Computed values

1. tetragonal Ga2InMg2 [P4/mbm, no. 127]: DFT-r2SCAN width of hyperbolic range 0.00 eV, mean interband ε2 from 800 to 2500 nm 71
2. maucherite As8Ni11: DFT-r2SCAN width of hyperbolic range 0.00 eV, mean interband ε2 from 800 to 2500 nm 50
3. Cu2AlS3 [Cc]: DFT-r2SCAN width of hyperbolic range 0.00 eV, mean interband ε2 from 800 to 2500 nm 5.8
4. orthorhombic AgGa2In5 [Cmcm, no. 63]: DFT-r2SCAN width of hyperbolic range 0.00 eV, mean interband ε2 from 800 to 2500 nm 82
5. Ca3Pt2Ga3 [Cmcm]: DFT-r2SCAN width of hyperbolic range 0.00 eV, mean interband ε2 from 800 to 2500 nm 38
6. Ca2Au3As [Fmmm]: DFT-r2SCAN width of hyperbolic range 0.16 eV, mean interband ε2 from 800 to 2500 nm 22
7. monoclinic MoVW4 [C2/m, no. 12]: DFT-r2SCAN width of hyperbolic range 0.00 eV, mean interband ε2 from 800 to 2500 nm 30
8. tetragonal AgGe3Ni4Y2 [P-4m2, no. 115]: DFT-r2SCAN width of hyperbolic range 0.00 eV, mean interband ε2 from 800 to 2500 nm 30
9. tetragonal CoTiY [P4/nmm, no. 129]: DFT-r2SCAN width of hyperbolic range 0.00 eV, mean interband ε2 from 800 to 2500 nm 24
10. orthorhombic BaCaZn3 [Cmcm, no. 63]: DFT-r2SCAN width of hyperbolic range 0.00 eV, mean interband ε2 from 800 to 2500 nm 40
11. monoclinic LiSn [P2/m, no. 10]: DFT-r2SCAN width of hyperbolic range 0.00 eV, mean interband ε2 from 800 to 2500 nm 44
12. TaAgZn2 [P4/mmm]: DFT-r2SCAN width of hyperbolic range 0.00 eV, mean interband ε2 from 800 to 2500 nm 30